Computed values

| Compound | Space group | Case | Method | Remark | Result |
|---|---|---|---|---|---|
| tetragonal GeO5Sr3 | P4/ncc | Sr interstitial (Sr(i)) | r2SCAN with HSE06 band edges | further charges may be stable | transition level ε(2+/0) measured from the VBM 3.18 eV; transition level ε(2+/0) measured down from the CBM 1.44 eV |
| indium arsenide | - | As interstitial (As(i)) | r2SCAN+rVV10 with HSE06 band edges | - | transition level ε(1+/0) measured from the VBM 0.42 eV; transition level ε(1+/0) measured down from the CBM 0.00 eV |
| GaAlO3 | Pna21 | interstitial Ga | r2SCAN with HSE06 band edges | - | transition level ε(1+/0) measured from the VBM 5.26 eV; transition level ε(1+/0) measured down from the CBM 0.02 eV |
| Ca2VO4Cl | Pbcm | Ca vacancy, site 4d at 0.36 0.53 0.25 | HSE06 | - | transition level ε(1-/2-) measured from the VBM 1.21 eV; transition level ε(1-/2-) measured down from the CBM 3.72 eV |
| cubic AsRuTa | F-43m | N incorporated on the As sublattice (N(As)) | HSE06 | - | transition level ε(3-/4-) measured from the VBM 1.19 eV; transition level ε(3-/4-) measured down from the CBM 0.14 eV |
| rhombohedral ordered Mg0.8Hg0.2S | R3m | Hg on the S site (Hg(S)), 3a site at (0, 0, 0.95) | HSE06 | - | transition level ε(2+/0) measured from the VBM 1.27 eV; transition level ε(2+/0) measured down from the CBM 1.02 eV |
| SrCaTeSe | R3m | Se vacancy | r2SCAN+rVV10 with HSE06 band edges | further charges may be stable | transition level ε(2+/1+) measured from the VBM 0.82 eV; transition level ε(2+/1+) measured down from the CBM 1.59 eV; transition level ε(1+/0) measured from the VBM 1.86 eV; transition level ε(1+/0) measured down from the CBM 0.55 eV |
| tetragonal Cu4P8Si | I4_1/a | vacant Si site (Va(Si)) | r2SCAN with HSE06 band edges | - | transition level ε(3-/4-) measured from the VBM 1.75 eV; transition level ε(3-/4-) measured down from the CBM 0.18 eV |
| Li3NbO4 | P2/c | Mg on Li's site, site 2e at 0 0.63 0.25 | r2SCAN with HSE06 band edges | - | transition level ε(1+/0) measured from the VBM 4.37 eV; transition level ε(1+/0) measured down from the CBM 1.11 eV |
| stannite-type CuGaSe4Zn2 | - | Mg incorporated on the Ga sublattice (Mg(Ga)) | r2SCAN with HSE06 band edges | - | transition level ε(0/1-) measured from the VBM 0.06 eV; transition level ε(0/1-) measured down from the CBM 1.74 eV |
| tetragonal Ag2GeMgO4 | I-4 | vacant Ge site (Va(Ge)) | r2SCAN with HSE06 band edges | further charges may be stable | transition level ε(2+/1+) measured from the VBM 0.27 eV; transition level ε(2+/1+) measured down from the CBM 1.71 eV |
| cubic ordered Mg0.25Zn0.75Se | P-43m | Se interstitial (Se(i)) | HSE06 | further charges may be stable | transition level ε(2+/0) measured from the VBM 0.45 eV; transition level ε(2+/0) measured down from the CBM 2.19 eV |
| trigonal ordered Mg0.5Cd0.5Te | P3m1 | Ni incorporated on the Mg sublattice (Ni(Mg)) | r2SCAN+rVV10 with HSE06 band edges | - | transition level ε(1+/0) measured from the VBM 0.12 eV; transition level ε(1+/0) measured down from the CBM 2.10 eV; transition level ε(0/1-) measured from the VBM 1.48 eV; transition level ε(0/1-) measured down from the CBM 0.75 eV |
| MgGa2SnAs4 | I-42m | Mg on Ga's site | r2SCAN+rVV10 with HSE06 band edges | - | transition level ε(0/1-) measured from the VBM 0.03 eV; transition level ε(0/1-) measured down from the CBM 1.14 eV |
| orthorhombic CuSScSe2Sr | Cmcm | vacant S site (Va(S)) | HSE06 | further charges may be stable | transition level ε(2+/0) measured from the VBM 0.67 eV; transition level ε(2+/0) measured down from the CBM 0.95 eV |
| monoclinic CaF5In | C2/c | In on the Ca site (In(Ca)) | r2SCAN with HSE06 band edges | - | transition level ε(1+/1-) measured from the VBM 5.73 eV; transition level ε(1+/1-) measured down from the CBM 1.64 eV |